Computed values

hexagonal Hf₃ZnN₂ (#194) was studied in DFT-r2SCAN, where its unscreened intraband plasma energy equals 3.53 eV, its lowest plasmon energy equals 15.35 eV, its plasmonic FOM (−Re ε/Im ε) at 633 nm equals 0.24, its absorptance averaged over the solar spectrum in the opaque limit equals 40 %, its T_vis of a 10 nm film equals 26 % and its width of the hyperbolic region equals 0.00 eV.
tetragonal Fe₄CrTi₅ (#123) was studied in DFT-r2SCAN, where its unscreened intraband plasma energy equals 3.57 eV, its smallest eigenvalue of the unscreened plasma frequency tensor equals 2.86 eV, its lowest plasmon energy equals 10.22 eV, its absorptance averaged over the solar spectrum in the opaque limit equals 44 %, its T_vis of a 10 nm film equals 12 % and its width of the hyperbolic region equals 0.00 eV.
rhombohedral AlZn₂RhSc₄ (#166) was studied in DFT-r2SCAN, where its unscreened intraband plasma energy equals 3.37 eV, its smallest eigenvalue of the unscreened plasma frequency tensor equals 3.20 eV, its lowest plasmon energy equals 13.46 eV, its plasmonic FOM (−Re ε/Im ε) at 633 nm equals 0.08, its absorptance averaged over the solar spectrum in the opaque limit equals 45 % and its T_vis of a 10 nm film equals 30 %.
Within DFT-r2SCAN, tetragonal Zn₄CdSc₅ (#123) is found to have an unscreened intraband plasma energy of 3.98 eV, a smallest eigenvalue of the unscreened plasma frequency tensor of 3.56 eV, a lowest plasmon energy of 13.09 eV, an absorptance averaged over the solar spectrum in the opaque limit of 48 %, a T_vis of a 10 nm film of 29 % and a width of the hyperbolic region of 0.00 eV.
Within DFT-r2SCAN, hexagonal Au₂Pd₃Ba (#191) is found to have an unscreened intraband plasma energy of 3.80 eV, a smallest eigenvalue of the unscreened plasma frequency tensor of 2.91 eV, a lowest plasmon energy of 4.98 eV, an above-plasmon transparency window width of 0.00 eV, an absorptance averaged over the solar spectrum in the opaque limit of 47 % and a T_vis of a 10 nm film of 26 %.
orthorhombic Zn₅IrZr₆ (#65) was studied in DFT-r2SCAN, where its unscreened intraband plasma energy equals 2.38 eV, its smallest eigenvalue of the unscreened plasma frequency tensor equals 2.12 eV, its lowest plasmon energy equals 15.23 eV, its absorptance averaged over the solar spectrum in the opaque limit equals 43 %, its T_vis of a 10 nm film equals 19 % and its width of the hyperbolic region equals 0.00 eV.
tetragonal Pd₈Mg₂As (#123) was studied in DFT-r2SCAN, where its unscreened intraband plasma energy equals 4.57 eV, its smallest eigenvalue of the unscreened plasma frequency tensor equals 4.39 eV, its plasmonic FOM (−Re ε/Im ε) at 633 nm equals 0.33, its absorptance averaged over the solar spectrum in the opaque limit equals 37 %, its T_vis of a 10 nm film equals 24 % and its width of the hyperbolic region equals 0.00 eV.
Within DFT-r2SCAN, monoclinic Pt₂RuLa₅ (#12) is found to have an unscreened intraband plasma energy of 2.75 eV, a smallest eigenvalue of the unscreened plasma frequency tensor of 2.50 eV, a lowest plasmon energy of 10.60 eV, a plasmonic FOM (−Re ε/Im ε) at 633 nm of 0.23, an absorptance averaged over the solar spectrum in the opaque limit of 43 % and a T_vis of a 10 nm film of 31 %.
Within DFT-r2SCAN, LiCaGe (Pnma) is found to have an unscreened intraband plasma energy of 2.89 eV, a smallest eigenvalue of the unscreened plasma frequency tensor of 2.20 eV, a lowest plasmon energy of 12.95 eV, an absorptance averaged over the solar spectrum in the opaque limit of 52 %, a T_vis of a 10 nm film of 57 % and a width of the hyperbolic region of 0.00 eV.
Within DFT-r2SCAN, La8Zn2Al (C2/m) is found to have an unscreened intraband plasma energy of 2.51 eV, a smallest eigenvalue of the unscreened plasma frequency tensor of 2.33 eV, a lowest plasmon energy of 11.17 eV, a plasmonic FOM (−Re ε/Im ε) at 633 nm of 0.46, an absorptance averaged over the solar spectrum in the opaque limit of 32 % and a T_vis of a 10 nm film of 19 %.
Within DFT-r2SCAN, Ag2Au6Zn3 (C2/m) is found to have an unscreened intraband plasma energy of 7.51 eV, a smallest eigenvalue of the unscreened plasma frequency tensor of 6.95 eV, a plasmonic FOM (−Re ε/Im ε) at 633 nm of 2.9, an absorptance averaged over the solar spectrum in the opaque limit of 19 %, a T_vis of a 10 nm film of 42 % and a width of the hyperbolic region of 0.00 eV.
orthorhombic Ni₂B (#62) was studied in DFT-r2SCAN, where its unscreened intraband plasma energy equals 3.90 eV, its smallest eigenvalue of the unscreened plasma frequency tensor equals 3.49 eV, its lowest plasmon energy equals 9.75 eV, its plasmonic FOM (−Re ε/Im ε) at 633 nm equals 0.10, its absorptance averaged over the solar spectrum in the opaque limit equals 41 % and its T_vis of a 10 nm film equals 25 %.
Within DFT-r2SCAN, W3Mo13 (Amm2) is found to have an unscreened intraband plasma energy of 7.41 eV, a lowest plasmon energy of 11.03 eV, an absorptance averaged over the solar spectrum in the opaque limit of 34 %, a T_vis of a 10 nm film of 14 %, a width of the hyperbolic region of 0.00 eV and a mean imaginary part of the interband dielectric function from 800 to 2500 nm of 20.
monoclinic Cu₃Pd₂Sc (#15) was studied in DFT-r2SCAN, where its unscreened intraband plasma energy equals 4.19 eV, its smallest eigenvalue of the unscreened plasma frequency tensor equals 3.49 eV, its lowest plasmon energy equals 9.36 eV, its plasmonic FOM (−Re ε/Im ε) at 633 nm equals 0.01, its absorptance averaged over the solar spectrum in the opaque limit equals 40 % and its T_vis of a 10 nm film equals 26 %.
orthorhombic AlPd₃La₄ (#25) was studied in DFT-r2SCAN, where its unscreened intraband plasma energy equals 2.86 eV, its smallest eigenvalue of the unscreened plasma frequency tensor equals 2.01 eV, its lowest plasmon energy equals 11.25 eV, its plasmonic FOM (−Re ε/Im ε) at 633 nm equals 0.25, its absorptance averaged over the solar spectrum in the opaque limit equals 42 % and its T_vis of a 10 nm film equals 33 %.
Within DFT-r2SCAN, hexagonal MnZrC (#189) is found to have an unscreened intraband plasma energy of 2.57 eV, a smallest eigenvalue of the unscreened plasma frequency tensor of 1.87 eV, a lowest plasmon energy of 19.74 eV, an absorptance averaged over the solar spectrum in the opaque limit of 48 %, a T_vis of a 10 nm film of 20 % and a width of the hyperbolic region of 0.00 eV.